First-principles data

A Zn atom (bonded to 3 O; 2.57 Å from the defect) at an O vacancy (charge 0; the missing O was bonded to 2 In and 2 Zn; nearest metals In at 1.8 Å, In at 2.2 Å, Zn at 2.5 Å and Zn at 2.6 Å) in amorphous InGaZnO4 of low density (5.24 g/cm³) was studied in HSE06 on r2SCAN geometries (remark: such values missed their lab check; a learned potential made the glass), where its electric quadrupole interaction constant C_Q(⁶⁷Zn) equals 47.0 MHz.